Simulation summary

Compound & Symmetry & System & Method & Remark & Result \\
\hline
monoclinic ordered Ga$_{1.5}$Al$_{0.5}$O$_3$ & Cm, no. 8 & (001) plane strained biaxially by +1.5% & PBEsol & - & longest O–X distance (X = first-shell neighbor) 2.088 Å; (001) out-of-plane strain -0.891 % \\
monoclinic HfO$_2$ & - & (001) plane strained biaxially by -1.5% & r2SCAN & - & longest O–X distance (X = first-shell neighbor) 2.258 Å; (001) out-of-plane strain 1.526 % \\
diopside (CaMgSi2O6) & C2/c & -1% biaxial strain in the (001) plane & r2SCAN & - & longest O–X distance (X = first-shell neighbor) 1.689 Å; (001) out-of-plane strain 0.432 % \\
HfZr2TiO8 & Pm & -0.5% uniaxial strain along [001] & PBEsol & - & longest O–X distance (X = first-shell neighbor) 2.161 Å; mean lateral strain ε$_{lat}$ 0.213 % \\
BaSrTiSnO6 & Pmmm & at 2.5 GPa & PBE & - & longest O–X distance (X = first-shell neighbor) 2.072 Å; ΔV/V -1.579 % \\
ZrHfSiO6 & P2 & at 1 GPa & PBEsol & - & longest O–X distance (X = first-shell neighbor) 1.943 Å; ΔV/V -1.190 % \\
orthorhombic Mn$_3$VO$_8$ & Pmmm, no. 47 & - & PBE & - & longest O–X distance (X = first-shell neighbor) 1.930 Å \\
CoZnO2 & Cm & -0.75% biaxial strain in the (001) plane & PBEsol & - & longest O–X distance (X = first-shell neighbor) 1.982 Å; (001) out-of-plane strain 0.701 % \\
Si2N2O & Cmc21 & -1% uniaxial strain along [001] & PBE & - & longest O–X distance (X = first-shell neighbor) 1.640 Å; mean lateral strain ε$_{lat}$ 0.121 % \\
Hf3SiO8 & C2/m & +2% biaxial strain in the (010) plane & PBE & - & longest O–X distance (X = first-shell neighbor) 2.104 Å; (010) out-of-plane strain -1.098 % \\
monoclinic ordered Mg$_{0.375}$Zn$_{0.625}$O & Pm, no. 6 & -1% [001] uniaxial strain & LDA & - & longest O–X distance (X = first-shell neighbor) 1.970 Å; mean lateral strain ε$_{lat}$ 0.365 % \\
Ta3VO10 & Pm & at 4 GPa & PBEsol & - & longest O–X distance (X = first-shell neighbor) 2.160 Å; ΔV/V -2.370 % \\
SnGeO4 & Cmmm & +1.5% biaxial strain in the (001) plane & PBEsol & - & longest O–X distance (X = first-shell neighbor) 2.116 Å; (001) out-of-plane strain -0.986 % \\
monoclinic ordered Zr$_{0.5}$Ti$_{0.5}$O$_2$ & P2$_1$/m, no. 11 & (100) plane strained biaxially by +1.5% & PBE & - & longest O–X distance (X = first-shell neighbor) 2.138 Å; (100) out-of-plane strain -0.721 % \\
monoclinic TaLuO$_4$ & P2/c, no. 13 & +1.5% [100] uniaxial strain & PBE & doubtful: this method may have relaxed the cell to another structure than the given one & longest O–X distance (X = first-shell neighbor) 2.197 Å \\
ZrSi3O8 & Fmm2 & -3% uniaxial strain along [001] & PBE & - & longest O–X distance (X = first-shell neighbor) 1.636 Å; mean lateral strain ε$_{lat}$ 1.009 % \\
monoclinic W$_2$CoMnO$_8$ & P2, no. 3 & -2.25% [001] uniaxial strain & PBEsol & - & longest O–X distance (X = first-shell neighbor) 2.135 Å; mean lateral strain ε$_{lat}$ 0.727 % \\
monoclinic VWNb$_2$O$_8$ & C2/m, no. 12 & (100) plane strained biaxially by -0.8% & PBE & not the ground state & longest O–X distance (X = first-shell neighbor) 2.070 Å; (100) out-of-plane strain 0.935 % \\
orthorhombic SnHfO$_4$ & Cmmm, no. 65 & (001) plane strained biaxially by -1.5% & PBEsol & - & longest O–X distance (X = first-shell neighbor) 2.077 Å; (001) out-of-plane strain 1.047 % \\
monoclinic Ta$_2$O$_5$ & C2/m, no. 12 & (100) plane strained biaxially by +1% & PBE & - & longest O–X distance (X = first-shell neighbor) 2.082 Å; (100) out-of-plane strain -0.557 % \\
orthorhombic Si$_2$As$_2$O & Cmc2$_1$, no. 36 & - & PBEsol & - & longest O–X distance (X = first-shell neighbor) 1.674 Å \\
orthorhombic La$_2$Sr$_3$K$_2$O$_7$ & Immm, no. 71 & +2.4% [100] uniaxial strain & PBEsol & - & longest O–X distance (X = first-shell neighbor) 2.878 Å; mean lateral strain ε$_{lat}$ -0.639 % \\
sigma-Ni2P2O7 & P21/c & +1% biaxial strain in the (001) plane & PBEsol & not the ground state & longest O–X distance (X = first-shell neighbor) 1.566 Å; (001) out-of-plane strain -1.009 % \\
M'-type TaYO$_4$ & - & +0.5% [010] uniaxial strain & PBE & - & longest O–X distance (X = first-shell neighbor) 2.001 Å; mean lateral strain ε$_{lat}$ -0.095 % \\
GeSi2O6 & C222 & +2% uniaxial strain along [001] & PBEsol & - & longest O–X distance (X = first-shell neighbor) 1.733 Å; mean lateral strain ε$_{lat}$ -0.860 % \\
InAlO3 & Imma & +1% biaxial strain in the (010) plane & PBE & - & longest O–X distance (X = first-shell neighbor) 2.080 Å; (010) out-of-plane strain -0.763 % \\
orthorhombic ordered Sr$_{0.5}$Ca$_{0.5}$RuO$_3$ & Amm2, no. 38 & +0.8% [001] uniaxial strain & PBEsol & - & longest O–X distance (X = first-shell neighbor) 2.030 Å; mean lateral strain ε$_{lat}$ -0.197 % \\
monoclinic ordered InAl$_{0.5}$Ga$_{0.5}$O$_3$ & Cm, no. 8 & (001) plane strained biaxially by +0.75% & PBEsol & - & longest O–X distance (X = first-shell neighbor) 1.873 Å; (001) out-of-plane strain -0.497 % \\
α-VNaO$_3$ & - & (100) plane strained biaxially by +1% & PBEsol & - & longest O–X distance (X = first-shell neighbor) 1.804 Å; (100) out-of-plane strain -0.933 % \\
Ta2NbWO8 & Imm2 & - & PBEsol & - & longest O–X distance (X = first-shell neighbor) 2.129 Å \\
Ba2SrTi3O9 & Cmmm & -0.8% uniaxial strain along [100] & r2SCAN & - & longest O–X distance (X = first-shell neighbor) 1.999 Å; mean lateral strain ε$_{lat}$ 0.184 % \\
pseudobrookite-type Ti$_2$MgO$_5$ & - & (100) plane strained biaxially by -1% & r2SCAN & - & longest O–X distance (X = first-shell neighbor) 2.170 Å; (100) out-of-plane strain 0.816 % \\